DD-r2SCAN predicts that the Si-C pair (Si_Hf–C_O) in monoclinic hafnium oxide (space group P21/c, #14) (O site with Hf coordination number 3 and average bond distance 2.08 Å, supercell moment 1 μB for charge +3, 0 μB for charge +2) (remark: it has rearranged away from the named sites; such values missed their lab check) has a relaxation energy in charge state +3, from the equilibrium geometry of charge state +2 of 1.53 eV, a Huang–Rhys factor S for relaxation in charge state +3 from the geometry of charge state +2 of 38, a ħΩ (charge +3, +3/+2 configuration coordinate) of 37 meV, a relaxation energy in charge state +2, from the equilibrium geometry of charge state +3 of 1.44 eV, a Huang–Rhys factor S for relaxation in charge state +2 from the geometry of charge state +3 of 34 and a ħΩ (charge +2, +3/+2 configuration coordinate) of 38 meV. DFT-r2SCAN gives the N-In pair (N_Ge–In_Ge) in diamond-cubic germanium (at the measured lattice, charge 0, C3v symmetry, atom: the defect's N, with 3 Ge and 1 In as neighbours) an ω_E (stiffest axis, all other atoms clamped) of 417 cm^-1, an Einstein wavenumber along the intermediate principal axis (all other atoms fixed) of 416 cm^-1 and a single-atom vibrational frequency in the softest direction with all other atoms frozen of 397 cm^-1. rev-vdW-DF2 predicts that solid C4H10BCl3O (SMILES CC[O+](CC)[B-](Cl)(Cl)Cl) (molecular crystal, space group Pbcn, 8 formula units per primitive cell) has a density of 1.506 g/cm³, a minimum lattice parameter, min(a, b, c) of 11.365 angstrom, a second-shortest cell length of 11.716 angstrom, a lattice constant along the longest cell axis of 12.670 angstrom and a lowest zone-centre optical phonon wavenumber of 20 cm^-1. r2SCAN+rVV10 + harmonic transition-state theory on rescaled rev-vdW-DF2 geometries and vibrations gives outward F transport at the C49-TiSi2(021) surface terminated by Si (axes a < c < b, 1.2 F atoms/nm², from its most stable site up to 2.37 Å deep to that on the surface) (remark: not checked against measurements; the real surface would probably be partly covered by its own adatoms; a host atom moved far off its site; metastable, as a structure with a displaced host atom lies lower) a lg(k/s⁻¹) at 200 °C of 9.4, a lg(k/s⁻¹) at 300 °C of 10.0 and a lg(k/s⁻¹) at 400 °C of 10.4.